DFT results

Compound  Symmetry  Case  Method  Calculated E$_{g}$ [eV]
HfSiC$_{2}$  R3m, #160  ε$_{biax}$ = +0.5% in the (0001) plane  HSE06@PBE  2.07